{"formula": "Tl2ZnF4 (thallium zinc fluoride)", "sg": "I4/mmm, tetragonal", "case": "(001) slab, thickness t = 6.9 Å", "xc": "HISS", "ionization potential [eV]": 7.28}
{"formula": "Hf4ZrS4Se6", "sg": "Cm, monoclinic", "case": "two-dimensional crystal, 2-layer", "xc": "HSE06+D3(BJ)", "ionization potential [eV]": 6.33}
{"formula": "AuTe2Cl", "sg": "Cm", "case": "(010) surface, 8.0 Å film", "xc": "DFT (r2SCAN)", "ionization potential [eV]": 5.84}
{"formula": "MgBeZn2O4 (magnesium beryllium zinc oxide)", "sg": "I-42m, tetragonal", "case": "(100) slab, thickness t = 6.6 Å", "xc": "DFT (PBEsol)", "ionization potential [eV]": 6.29}
{"formula": "ordered Mg0.2Cd0.8Se", "sg": "I-4, tetragonal", "case": "(100) slab, thickness t = 9.6 Å", "xc": "DFT (LDA)", "ionization potential [eV]": 5.69}
{"formula": "Li2BaCaP2 (lithium barium calcium phosphide)", "sg": "P-3m1, trigonal", "case": "(11-20) slab, thickness t = 6.6 Å", "xc": "DFT (PBEsol)", "ionization potential [eV]": 3.37}
{"formula": "Fe2Nb2O7 (iron niobium oxide)", "sg": "C2/m, monoclinic", "case": "(010) slab, thickness t = 8.1 Å", "xc": "hybrid DFT (HSE06)", "remark": "doubtful: this k-mesh is coarse for a metal", "ionization potential [eV]": 6.17}
{"formula": "AgBiOSe", "sg": "P4/nmm, tetragonal", "case": "(101) slab, thickness t = 7.3 Å", "xc": "DFT (r2SCAN)", "ionization potential [eV]": 5.01}
{"formula": "BaMoF6 (barium molybdenum fluoride)", "case": "(11-20)-oriented film, ≈11-Å-thick layer with the outermost F substituted by Cl, indices in the ordered crystal's lattice basis", "xc": "hybrid DFT (HSE06)", "ionization potential [eV]": 7.29}
{"formula": "cobalt(III) selenide", "sg": "R-3c, rhombohedral", "case": "(0001) slab, thickness t = 10.3 Å", "xc": "hybrid DFT (HSE06)", "ionization potential [eV]": 4.83}
{"formula": "MgGaNO", "sg": "Pca2_1, orthorhombic", "case": "(100) slab, thickness t = 5.6 Å", "xc": "DFT (r2SCAN)", "ionization potential [eV]": 5.19}
{"formula": "ordered AlAs0.6Sb0.4", "sg": "Cm, monoclinic", "case": "(010) slab, thickness t = 8.3 Å", "xc": "PBEsol+D3", "ionization potential [eV]": 5.03}